First-principles data

Formula; Symmetry; System; Functional; Remark; Result; experiment
HgAsSb; P3m1; -1% biaxial strain in the (0001) plane; SevenNet-0+D3(BJ) (machine-learned potential); -; average volume per atom 24.5 Å³/atom; -
LiCsTeBr4Cl2; C2; -; optB88-vdW; -; average electron effective mass 2.28 mₑ; -
Zn3BeHg2Mg2S8; Pm; -; HSE; -; calculated energy band gap 2.07 eV; -
GaTa2Ge; P63/mmc; -; PET-OMat-S (machine-learned potential); without LO-TO splitting; top zone-centre optical mode 272 cm^-1; -
CaSrO2; R-3m; -2% biaxial strain in the (0001) plane; r²SCAN; -; average volume per atom 15.1 Å³/atom; -
WNb2TaC4; R3m; R3m order with 20% unlike pairs; GGA-PBEsol; -; average volume per atom 10.8 Å³/atom; -
Na3TaF8; C2/c; +2% biaxial strain in the (100) plane, other dimensions held; r²SCAN; -; mean in-plane stress (negative in compression) 1.935 GPa; -
Tl3SbF6; R3; -; RS-DDH; -; calculated lowest direct bandgap 5.789 eV; -
Sc4GeTe3; Cmmm; Immm order with 42% unlike pairs; r²SCAN; -; average volume per atom 24.6 Å³/atom; -
OsBaF6; R-3m; -; r2SCAN+D3(BJ)-ATM; -; enthalpy of formation -2.84 eV/atom; -
In3RbNa2BiAs; P3m1; -; GGA-PBEsol; -; calculated energy band gap 0.00 eV; -
MgSiBi2; P4/mmm; -; MS-B86bl; -; enthalpy of formation 0.27 eV/atom; -
SnBa5S6; C2/m; -; r²SCAN; -; enthalpy of formation -2.07 eV/atom; -
Lu6TeO12; R-3; -; HSE; -; calculated lowest direct bandgap 4.729 eV; -
Zr2CuAl; P4/mmm; -; r²SCAN; -; "elastic tensor component C13 100.6 GPa; elastic tensor component C33 162.6 GPa; elastic tensor component C44 69.22 GPa; polycrystalline Poisson's ratio ν (Hill average) 0.317; longitudinal sound speed in the polycrystalline material 5.323 km s⁻¹; polycrystalline transverse sound velocity 2.755 km s⁻¹"; -
CsBrF2; P63/mmc; -; GGA-PBEsol; -; "elastic tensor component C11 19.56 GPa; elastic tensor component C12 11.75 GPa; elastic tensor component C13 11.07 GPa; elastic tensor component C33 15.34 GPa; elastic tensor component C44 -0.87 GPa"; -
Sc4AgNi2Cd; R-3m; on the lattice of Sc4AgNi2Zn; PET-OMat-S (machine-learned potential); -; "elastic tensor component C44 21.71 GPa; polycrystalline Poisson's ratio ν (Hill average) 0.388; longitudinal sound speed in the polycrystalline material 4.755 km s⁻¹; polycrystalline transverse sound velocity 2.032 km s⁻¹; θD from the mean sound velocity 262.6 K"; -
Fe2Ca3O4Cl2; I4/mmm; on the lattice of Sr3Fe2O4Cl2; PBEsol+DMFT; -; "largest long-lived d-shell local moment in the paramagnetic state 3.805 Bohr magnetons; largest equal-time local magnetic moment of any d shell 3.842 Bohr magnetons"; -
BaTiTe3; P3m1; -; PBEsol+U; -; average volume per atom 32.8 Å³/atom; -
SrVB4; P6/mmm; -; MACE-MPA-0 (machine-learned potential); -; "elastic tensor component C44 146.1 GPa; polycrystalline Poisson's ratio ν (Hill average) 0.199; longitudinal sound speed in the polycrystalline material 9.039 km s⁻¹; polycrystalline transverse sound velocity 5.540 km s⁻¹; θD from the mean sound velocity 839.5 K"; -
Ga5FeU; P4/mmm; +3% uniaxial strain along [110]; GGA-PBEsol; doubtful; "a 4.252 Å; unit cell dimension c 6.534 Å; density ρ 9.038 g/cm³; average nearest-neighbor distance 2.600 Å; shortest Fe–neighbor distance in the first coordination shell 2.469 Å; distance from Fe to its farthest first-shell neighbor 2.469 Å"; unstrained Ga5FeU (HoGa5Co type, P4/mmm): a = 4.261, c = 6.734 Å
InNa2BS4; I-4; -; PET-OMAD-S (machine-learned potential); -; lowest optical phonon frequency at Γ (imaginary shown as negative) 79.95 cm^-1; -
IrNb; P2/m; -; SCAN; -; enthalpy of formation -0.66 eV/atom; -
Sn4Ti2SrBaO12; I4mm; +2% biaxial strain in the (001) plane, other dimensions held; GGA-PBEsol; doubtful; average electron effective mass 0.78 mₑ; -
Al2Na2SeS3; C2; -; GGA-PBEsol; -; average volume per atom 23.0 Å³/atom; -
AgFe3Ti8; P4/mmm; -; EAM (force field); -; average volume per atom 15.9 Å³/atom; -
Fe2CoPt; I4/mmm; -; WC; -; "DOS near EF (about ±0.2 eV) 1.118 states/eV per atom; mean Fermi speed 2.992 10⁵ m/s; spin polarisation near the Fermi level -26.86 %; largest on-site spin moment 2.598 Bohr magnetons; MCA energy (positive for easy-axis anisotropy) 0.228 meV atom⁻¹; magnetocrystalline anisotropy energy density (positive for an easy axis) 3.009 MJ/m³"; -
AlMo3; Fm-3m; -; PET-OMat-S (machine-learned potential); -; "longitudinal sound speed in the polycrystalline material 5.829 km s⁻¹; polycrystalline transverse sound velocity 2.548 km s⁻¹; θD from the mean sound velocity 343.5 K"; -
Fe7Mn; Im-3m; -; PET-OMat-S (machine-learned potential); -; average volume per atom 11.3 Å³/atom; -
Sn4MnNi3La2; P-4m2; -; GGA-PBEsol; not the ground state; "DOS near EF (about ±0.2 eV) 0.656 states/eV per atom; spin polarisation near the Fermi level -1.23 %; largest on-site spin moment 3.358 Bohr magnetons"; -
AlRuCo3Ti3; C2221; +2.25% shear strain between [100] and [010]; GGA-PBEsol; -; total magnetic moment per atom 0.21 μB/atom; -
Co5Y2P2; P4/mmm; -1.5% biaxial strain in the (001) plane; PBEsol+DMFT; -; "largest long-lived d-shell local moment in the paramagnetic state 0.418 Bohr magnetons; largest equal-time local magnetic moment of any d shell 1.454 Bohr magnetons; quasiparticle mass enhancement 1.531"; -